## tetragonal rutile stannic oxide, substitutional C on the O site, net spin 0 μB at charge +6 and 1 μB at charge +5
r2SCAN results
remark: it has rearranged away from the named sites; the same atoms are lower as another defect; one charge is never the lowest (negative U); an unsure charge correction; such barriers missed their lab check, and real ones can be far lower
classical thermal barrier for hole capture from the 1D configuration-coordinate model, starting charge state +5: 0.04 eV

## cubic gallium(III) arsenide, As self-interstitial, net spin 0 μB at charge +1 and 1 μB at charge 0, in a metastable form at charge +1
HISS results
remark: such barriers missed their lab check, and real ones can be far lower
classical thermal barrier for hole capture from the 1D configuration-coordinate model, starting charge state 0: 0.07 eV
Marcus-theory energy barrier to hole capture, initial charge 0: 0.05 eV

## zinc-blende gallium antimonide, Sb on the Ga site, net spin 0 μB at charge +2 and 1 μB at charge +1
DD-r2SCAN results
remark: from an extrapolated curve; such barriers missed their lab check, and real ones can be far lower
classical barrier for electron capture at charge state +2 (configuration-coordinate diagram): 0.44 eV

## zinc-blende cadmium telluride, substitutional Pb on the Cd site, net spin 1 μB at charge +1 and 0 μB at charge 0
r2SCAN results
remark: such barriers missed their lab check, and real ones can be far lower
classical barrier for electron capture at charge state +1 (configuration-coordinate diagram): 0.57 eV
nonradiative electron capture barrier in the Marcus approximation, charge state +1 before capture: 0.74 eV
Marcus-theory energy barrier to hole capture, initial charge 0: 0.01 eV

## wurtzite gallium(III) nitride (space group P6₃mc), substitutional Li on the Ga site next to substitutional Zn on the Ga site, net spin 2 μB at charge -1 and 1 μB at charge -2
r2SCAN results
remark: the pair isn't bound at some charges; from an extrapolated curve; such barriers missed their lab check, and real ones can be far lower
classical barrier for electron capture at charge state -1 (configuration-coordinate diagram): 1.50 eV
classical thermal barrier for hole capture from the 1D configuration-coordinate model, starting charge state -2: 0.26 eV

## B4 zinc(II) oxide, substitutional P on the O site, net spin 0 μB at charge +3 and 1 μB at charge +2, in a metastable form at charge +3
r2SCAN results
remark: the same atoms are lower as another defect; it has rearranged away from the named sites; one charge is never the lowest (negative U); one vibration describes it poorly; from an extrapolated curve; such barriers missed their lab check, and real ones can be far lower
classical barrier for electron capture at charge state +3 (configuration-coordinate diagram): 1.06 eV
nonradiative electron capture barrier in the Marcus approximation, charge state +3 before capture: 0.29 eV
classical thermal barrier for hole capture from the 1D configuration-coordinate model, starting charge state +2: 1.24 eV
Marcus-theory energy barrier to hole capture, initial charge +2: 0.08 eV

## antiferrodistortive STO, substitutional Pt on the Ti site, net spin 1 μB at charge +1 and 0 μB at charge 0
HSE06 results
remark: the carrier changes its orbital on the way; depends on the cell's size; may include a distortion of the host itself; such barriers missed their lab check, and real ones can be far lower
classical barrier for electron capture at charge state +1 (configuration-coordinate diagram): 1.14 eV
nonradiative electron capture barrier in the Marcus approximation, charge state +1 before capture: 1.20 eV
Marcus-theory energy barrier to hole capture, initial charge 0: 0.02 eV

## ordered Hf₀.₅Zr₀.₅O₂ (space group Pc), substitutional Sc on the Hf site next to the H interstitial, net spin 0 μB at charge 0 and 1 μB at charge -1
HSE06 results
remark: one charge is never the lowest (negative U); from an extrapolated curve; such barriers missed their lab check, and real ones can be far lower
classical barrier for electron capture at charge state 0 (configuration-coordinate diagram): 0.14 eV
nonradiative electron capture barrier in the Marcus approximation, charge state 0 before capture: 0.16 eV

## monoclinic gallium(III) oxide, substitutional K on the Ga site, on the Ga site with 6 O neighbours at a mean 2.00 Å, net spin 1 μB at charge +1 and 0 μB at charge 0
HISS results
remark: the same atoms are lower as another defect; the host also self-traps holes; from an extrapolated curve; such barriers missed their lab check, and real ones can be far lower
classical thermal barrier for hole capture from the 1D configuration-coordinate model, starting charge state 0: 0.03 eV

## α-aluminum oxide, substitutional Mo on the Al site, net spin 2 μB at charge +1 and 3 μB at charge 0
HISS results
remark: such barriers missed their lab check, and real ones can be far lower
classical thermal barrier for hole capture from the 1D configuration-coordinate model, starting charge state 0: 1.73 eV
Marcus-theory energy barrier to hole capture, initial charge 0: 1.60 eV

## 4H-SiC (space group P63mc), vanadium (V, which isn't a vacancy) on Si's site next to interstitial H, on the quasi-cubic site of Si, net spin 1 μB at charge +1 and 2 μB at charge 0
r2SCAN results
remark: from an extrapolated curve; such barriers missed their lab check, and real ones can be far lower
classical barrier for electron capture at charge state +1 (configuration-coordinate diagram): 1.31 eV

## c-silicon, Au substitutional next to the Li interstitial, net spin 2 μB at charge 0 and 1 μB at charge -1
HSE06 results
remark: the spin is unsure; the carrier changes its orbital on the way; from an extrapolated curve; such barriers missed their lab check, and real ones can be far lower
classical thermal barrier for hole capture from the 1D configuration-coordinate model, starting charge state -1: 0.94 eV

## rutile germania (space group P4₂/mnm), substitutional Ag on the Ge site, net spin 2 μB at charge -1 and 1 μB at charge -2
r2SCAN results
remark: such barriers missed their lab check, and real ones can be far lower
classical barrier for electron capture at charge state -1 (configuration-coordinate diagram): 0.17 eV
nonradiative electron capture barrier in the Marcus approximation, charge state -1 before capture: 0.17 eV
classical thermal barrier for hole capture from the 1D configuration-coordinate model, starting charge state -2: 0.87 eV
Marcus-theory energy barrier to hole capture, initial charge -2: 0.85 eV

## wurtzite aluminum nitride (space group P6₃mc), O interstitial, net spin 1 μB at charge +1 and 0 μB at charge 0
HSE06 results
remark: the same atoms are lower as another defect; from an extrapolated curve; such barriers missed their lab check, and real ones can be far lower
classical thermal barrier for hole capture from the 1D configuration-coordinate model, starting charge state 0: 0.03 eV
Marcus-theory energy barrier to hole capture, initial charge 0: 0.02 eV

## IGZO (InGaZnO₄) (space group P2/m), substitutional N on the O site next to Zn on the Ga site, with its cations ordered, on the O site with 2 Ga + 2 Zn neighbours at a mean 1.99 Å, net spin 2 μB at charge +2 and 1 μB at charge +1, in a metastable form at charge +1
r2SCAN results
remark: one charge is never the lowest (negative U); from an extrapolated curve; such barriers missed their lab check, and real ones can be far lower
classical barrier for electron capture at charge state +2 (configuration-coordinate diagram): 0.03 eV
nonradiative electron capture barrier in the Marcus approximation, charge state +2 before capture: 0.02 eV
Marcus-theory energy barrier to hole capture, initial charge +1: 0.01 eV

## β-silicon nitride (space group P6₃/m), substitutional Al on the Si site next to Si on the N site, on the N site with 3 Si neighbours at a mean 1.73 Å, net spin 1 μB at charge +3 and 0 μB at charge +2, in a metastable form at charge +2
HSE06 results
remark: one charge is never the lowest (negative U); such barriers missed their lab check, and real ones can be far lower
classical thermal barrier for hole capture from the 1D configuration-coordinate model, starting charge state +2: 0.08 eV
Marcus-theory energy barrier to hole capture, initial charge +2: 0.08 eV

## anatase titania, substitutional N on the O site, net spin 2 μB at charge +3 and 1 μB at charge +2, in a metastable form at charge +3
HISS results
remark: one charge is never the lowest (negative U); a lower electronic state was found; one vibration describes it poorly; the host also self-traps holes; such barriers missed their lab check, and real ones can be far lower
classical thermal barrier for hole capture from the 1D configuration-coordinate model, starting charge state +2: 0.00 eV
Marcus-theory energy barrier to hole capture, initial charge +2: 0.00 eV

## bixbyite indium(III) oxide, substitutional N on the O site next to an O vacancy, net spin 1 μB at charge +2 and 0 μB at charge +1, in a metastable form at charge +1
HSE06 results
remark: one charge is never the lowest (negative U); such barriers missed their lab check, and real ones can be far lower
classical barrier for electron capture at charge state +2 (configuration-coordinate diagram): 0.04 eV
nonradiative electron capture barrier in the Marcus approximation, charge state +2 before capture: 0.04 eV

## monoclinic hafnia, substitutional Mg on the Hf site next to the H interstitial, net spin 1 μB at charge 0 and 0 μB at charge -1
r2SCAN results
remark: one charge is never the lowest (negative U); such barriers missed their lab check, and real ones can be far lower
classical barrier for electron capture at charge state 0 (configuration-coordinate diagram): 1.41 eV

## cubic indium(III) phosphide (space group F4̄3m), substitutional Nb on the In site, net spin 0 μB at charge +2 and 1 μB at charge +1
HISS results
remark: from an extrapolated curve; such barriers missed their lab check, and real ones can be far lower
classical barrier for electron capture at charge state +2 (configuration-coordinate diagram): 2.14 eV

## zinc-blende ZnS (space group F-43m), Cu on Zn's site, net spin 1 μB at charge 0 and 0 μB at charge -1
DD-r2SCAN results
remark: the carrier changes its orbital on the way; from an extrapolated curve; such barriers missed their lab check, and real ones can be far lower
classical thermal barrier for hole capture from the 1D configuration-coordinate model, starting charge state -1: 1.18 eV

## fluorite calcium fluoride, substitutional La on the Ca site, net spin 0 μB at charge +1 and 1 μB at charge 0
HSE06 results
remark: from an extrapolated curve; such barriers missed their lab check, and real ones can be far lower
classical barrier for electron capture at charge state +1 (configuration-coordinate diagram): 0.07 eV
nonradiative electron capture barrier in the Marcus approximation, charge state +1 before capture: 0.08 eV

## hexagonal lanthana, substitutional Cr on the La site, net spin 4 μB at charge -1 and 5 μB at charge -2, in a metastable form at charge -1
r2SCAN results
remark: one charge is never the lowest (negative U); the spin is unsure; such barriers missed their lab check, and real ones can be far lower
classical barrier for electron capture at charge state -1 (configuration-coordinate diagram): 0.00 eV
nonradiative electron capture barrier in the Marcus approximation, charge state -1 before capture: 0.01 eV

## low quartz (silicon dioxide), substitutional Zr on the Si site next to a Si vacancy, net spin 1 μB at charge +1 and 0 μB at charge 0
HISS results
remark: the carrier changes its orbital on the way; from an extrapolated curve; such barriers missed their lab check, and real ones can be far lower
classical thermal barrier for hole capture from the 1D configuration-coordinate model, starting charge state 0: 0.00 eV